[r²SCAN+rVV10] ZnIn22SnO32 (R3m): density ρ = 6.84 g/cm³, energy relative to the most stable decomposition products = 115 meV/atom, cohesive energy per atom = 4.47 eV per atom, Fermi-level density of states = 0.12 per eV per atom
[r²SCAN+rVV10] Na3SbTe3 (R3c): density ρ = 4.43 g/cm³, energy relative to the most stable decomposition products = 12 meV/atom, cohesive energy per atom = 2.72 eV per atom